C6H8F5NS in P-1 | r2SCAN+rVV10 | field gradient Vzz (N) 2.12 ×10²¹ V/m² | field gradient's asymmetry (N) 0.18 | quadrupole coupling size (N) 1.05 MHz | highest NQR line (N) 0.833 MHz | field gradient Vzz (S) -14.7 ×10²¹ V/m² | field gradient's asymmetry (S) 0.14
ordered Sr0.75Ca0.25Po in Cmmm | r2SCAN+rVV10 | field gradient Vzz (Ca) 0.076 ×10²¹ V/m² | field gradient's asymmetry (Ca) 0.64 | quadrupole coupling size (Ca) 0.075 MHz | highest NQR line (Ca) 0.015 MHz
Zr2RhIn in P4/mmm | r²SCAN | field gradient Vzz (In) -13.4 ×10²¹ V/m² | field gradient's asymmetry (In) 0.00 | quadrupole coupling size (In) 250 MHz | highest NQR line (In) 41.6 MHz
AlYSi in Cmcm | r²SCAN | field gradient Vzz (Si) -2.18 ×10²¹ V/m² | field gradient's asymmetry (Si) 0.88
Ba2Ir3PtSn4 in P-4m2 | r²SCAN | field gradient Vzz (Ba) 2.59 ×10²¹ V/m² | field gradient's asymmetry (Ba) 0.15 | quadrupole coupling size (Ba) 14.8 MHz | highest NQR line (Ba) 7.42 MHz
Bi2Sn3In7 in P2/m | r²SCAN | field gradient Vzz (Bi) -25.6 ×10²¹ V/m² | field gradient's asymmetry (Bi) 0.38 | quadrupole coupling size (Bi) 262 MHz | highest NQR line (Bi) 43.1 MHz
TaRuSr2O6 in Fm-3m | r²SCAN | field gradient Vzz (Sr) 0.00 ×10²¹ V/m² | field gradient Vzz (Ru) 0.00 ×10²¹ V/m² | field gradient Vzz (Ta) 0.00 ×10²¹ V/m² | field gradient Vzz (O) 4.60 ×10²¹ V/m² | field gradient's asymmetry (O) 0.00 | quadrupole coupling size (O) 2.85 MHz
BiAgS2 in I4_1/amd | r²SCAN | field gradient Vzz (Ag) 4.91 ×10²¹ V/m² | field gradient's asymmetry (Ag) 0.00 | field gradient Vzz (Bi) -7.77 ×10²¹ V/m² | field gradient's asymmetry (Bi) 0.00 | quadrupole coupling size (Bi) 79.3 MHz | highest NQR line (Bi) 13.2 MHz
orthorhombic perovskite CaKF3 | r²SCAN | field gradient Vzz (K) -1.20 ×10²¹ V/m² | field gradient's asymmetry (K) 0.15 | quadrupole coupling size (K) 1.75 MHz | highest NQR line (K) 0.876 MHz | field gradient Vzz (Ca) 0.40 ×10²¹ V/m² | field gradient's asymmetry (Ca) 0.58
Ir2Ta2Sr in I4/mmm | r²SCAN | field gradient Vzz (Sr) 3.10 ×10²¹ V/m² | field gradient's asymmetry (Sr) 0.00 | quadrupole coupling size (Sr) 22.9 MHz | highest NQR line (Sr) 3.81 MHz | field gradient Vzz (Ta) 25.6 ×10²¹ V/m² | field gradient's asymmetry (Ta) 0.00
Y4ZrAs5 in I4/m | r²SCAN | field gradient Vzz (Y) 1.45 ×10²¹ V/m² | field gradient's asymmetry (Y) 0.19 | field gradient Vzz (Zr) 4.16 ×10²¹ V/m² | field gradient's asymmetry (Zr) 0.00 | quadrupole coupling size (Zr) 17.7 MHz | highest NQR line (Zr) 5.31 MHz
PbNiSe2O6 in Cmc2_1 | r2SCAN+U | field gradient Vzz (Pb) 4.80 ×10²¹ V/m² | field gradient's asymmetry (Pb) 0.19 | field gradient Vzz (Ni) 2.04 ×10²¹ V/m² | field gradient's asymmetry (Ni) 0.03 | quadrupole coupling size (Ni) 7.98 MHz | highest NQR line (Ni) 3.99 MHz
Sn2Cr7Ga2Zn2Ba2O22 in P-3m1 | r2SCAN+U | field gradient Vzz (Sn) 1.69 ×10²¹ V/m² | field gradient's asymmetry (Sn) 0.00
RbTl2F3 in Pmc21 | r2SCAN+rVV10 | field gradient Vzz (Rb) -1.51 ×10²¹ V/m² | field gradient's asymmetry (Rb) 0.17 | quadrupole coupling size (Rb) 4.88 MHz | highest NQR line (Rb) 2.45 MHz
NpAgTlSe3 in Cmcm | r2SCAN+rVV10 | field gradient Vzz (Tl) 3.43 ×10²¹ V/m² | field gradient's asymmetry (Tl) 0.90 | field gradient Vzz (Ag) -4.21 ×10²¹ V/m² | field gradient's asymmetry (Ag) 0.00
Mg2NaK3F9 in P-3m1 | r²SCAN | field gradient Vzz (Na) -0.39 ×10²¹ V/m² | field gradient's asymmetry (Na) 0.00 | quadrupole coupling size (Na) 0.969 MHz | highest NQR line (Na) 0.485 MHz | field gradient Vzz (Mg) 0.00 ×10²¹ V/m²
AlCu5P in P4/mmm | r²SCAN | field gradient Vzz (Al) -1.48 ×10²¹ V/m² | field gradient's asymmetry (Al) 0.00 | quadrupole coupling size (Al) 5.24 MHz | highest NQR line (Al) 1.57 MHz | field gradient Vzz (P) 6.01 ×10²¹ V/m² | field gradient's asymmetry (P) 0.00
FrNbAs2O8 in C2/m | r²SCAN | field gradient Vzz (Fr) 9.90 ×10²¹ V/m² | field gradient's asymmetry (Fr) 0.75 | field gradient Vzz (Nb) 3.19 ×10²¹ V/m² | field gradient's asymmetry (Nb) 0.51 | quadrupole coupling size (Nb) 24.7 MHz | highest NQR line (Nb) 4.03 MHz
GaPtPdTi in I-4m2 | r²SCAN | field gradient Vzz (Ti) 1.77 ×10²¹ V/m² | field gradient's asymmetry (Ti) 0.00 | quadrupole coupling size (Ti) 10.5 MHz | highest NQR line (Ti) 2.26 MHz | field gradient Vzz (Pd) 2.71 ×10²¹ V/m² | field gradient's asymmetry (Pd) 0.00
Zn7AuY2 in P-4m2 | r²SCAN | field gradient Vzz (Y) 2.93 ×10²¹ V/m² | field gradient's asymmetry (Y) 0.09
C10H15LiO2S in P-1 | r2SCAN+rVV10 | field gradient Vzz (Li) -0.124 ×10²¹ V/m² | field gradient's asymmetry (Li) 0.95 | quadrupole coupling size (Li) 0.120 MHz | highest NQR line (Li) 0.069 MHz | field gradient Vzz (S) 15.8 ×10²¹ V/m² | field gradient's asymmetry (S) 0.20
Cs2SrPbSb2 in Ibam | r2SCAN+rVV10 | field gradient Vzz (Cs) -3.30 ×10²¹ V/m² | field gradient's asymmetry (Cs) 0.86 | quadrupole coupling size (Cs) 0.273 MHz | highest NQR line (Cs) 0.054 MHz | field gradient Vzz (Sr) 3.15 ×10²¹ V/m² | field gradient's asymmetry (Sr) 0.38
CuRu4V3 in R-3m | r²SCAN | field gradient Vzz (Cu) -0.36 ×10²¹ V/m² | field gradient's asymmetry (Cu) 0.00 | quadrupole coupling size (Cu) 1.94 MHz | highest NQR line (Cu) 0.969 MHz
CoZnGeO4 in Cmcm | r2SCAN+U | field gradient Vzz (Zn) 7.11 ×10²¹ V/m² | field gradient's asymmetry (Zn) 0.90 | quadrupole coupling size (Zn) 21.0 MHz | highest NQR line (Zn) 5.63 MHz | field gradient Vzz (Co) 9.27 ×10²¹ V/m² | field gradient's asymmetry (Co) 0.44
Al3LaGe2 in P6_3/mmc | r²SCAN | field gradient Vzz (La) -4.36 ×10²¹ V/m² | field gradient's asymmetry (La) 0.00 | quadrupole coupling size (La) 21.7 MHz | highest NQR line (La) 4.66 MHz | field gradient Vzz (Ge) -6.70 ×10²¹ V/m² | field gradient's asymmetry (Ge) 0.00
SnLa4PTe2 in P2/m | r2SCAN+rVV10 | field gradient Vzz (Sn) 1.66 ×10²¹ V/m² | field gradient's asymmetry (Sn) 0.34 | field gradient Vzz (P) -0.56 ×10²¹ V/m² | field gradient's asymmetry (P) 0.95
Pd6TaTe in P4/mmm | r²SCAN | field gradient Vzz (Ta) -0.58 ×10²¹ V/m² | field gradient's asymmetry (Ta) 0.00 | quadrupole coupling size (Ta) 44.2 MHz | highest NQR line (Ta) 9.47 MHz | field gradient Vzz (Te) -4.31 ×10²¹ V/m² | field gradient's asymmetry (Te) 0.00
Cu9La2Ca in R-3m | r²SCAN | field gradient Vzz (Ca) 3.42 ×10²¹ V/m² | field gradient's asymmetry (Ca) 0.00 | quadrupole coupling size (Ca) 3.37 MHz | highest NQR line (Ca) 0.723 MHz | field gradient Vzz (La) -6.56 ×10²¹ V/m² | field gradient's asymmetry (La) 0.00
Rh2HfY in P4/mmm | r²SCAN | field gradient Vzz (Y) 5.81 ×10²¹ V/m² | field gradient's asymmetry (Y) 0.00 | field gradient Vzz (Hf) -2.47 ×10²¹ V/m² | field gradient's asymmetry (Hf) 0.00 | quadrupole coupling size (Hf) 201 MHz | highest NQR line (Hf) 43.1 MHz
Zn11RhCa in C2/m | r²SCAN | field gradient Vzz (Ca) -1.77 ×10²¹ V/m² | field gradient's asymmetry (Ca) 0.19 | quadrupole coupling size (Ca) 1.75 MHz | highest NQR line (Ca) 0.373 MHz
NbZnF6 in P-1 | r²SCAN | field gradient Vzz (Zn) 2.20 ×10²¹ V/m² | field gradient's asymmetry (Zn) 0.60 | quadrupole coupling size (Zn) 6.48 MHz | highest NQR line (Zn) 1.83 MHz | field gradient Vzz (Nb) 11.8 ×10²¹ V/m² | field gradient's asymmetry (Nb) 0.87
NiTh6Cl15 in Im-3m | r2SCAN+rVV10 | field gradient Vzz (Ni) 4.10 ×10²¹ V/m² | field gradient's asymmetry (Ni) 0.08 | quadrupole coupling size (Ni) 16.1 MHz | highest NQR line (Ni) 8.04 MHz | field gradient Vzz (Th) -17.7 ×10²¹ V/m² | field gradient's asymmetry (Th) 0.10